Computed values

r²SCAN gives Pb3CdSe4 (No. 123) (-3% uniaxial strain along [110]) a density of states within about 0.2 eV of the Fermi level of 0.014 states/eV per atom, an energy relative to the unstrained cell of 10.69 meV/atom and a uniaxial stress, positive in tension of -4.217 GPa. r2SCAN+D3(BJ)-ATM+SOC predicts that BaCa2Sn (No. 63) (-0.8% biaxial strain in the (001) plane) has a density of states within about 0.2 eV of the Fermi level of 0.355 states/eV per atom, an energy relative to the unstrained cell of 0.268 meV/atom and a mean in-plane stress, positive in tension of -0.303 GPa. MACE-MPA-0 (machine-learned potential) predicts that Mg2NiAg (No. 225) (remark: without LO-TO splitting) has a highest zone-center phonon of 250 cm-1. HSE predicts that Fe3Co2PdNi6 (No. 25) has a volume of 11.7 Å³/atom. AM05 predicts that Cu2CdGeSe2Te2 (No. 1) (P1 order with 50% unlike pairs) (remark: doubtful: it includes the strain energy of another functional's geometry) has an energy relative to the C2 order of 59.63 meV/atom. BLYP predicts that Sr2RuCoO6 (No. 12) (remark: doubtful: it includes the strain energy of another functional's geometry) has a formation energy of -1.80 eV/atom. MS2 predicts that InMnGaBr6 (No. 149) has an electron effective mass of 0.97 m_e. PET-OMat-S (machine-learned potential) gives ZrHf3Si3Ge (No. 6) a formation energy of -0.79 eV/atom.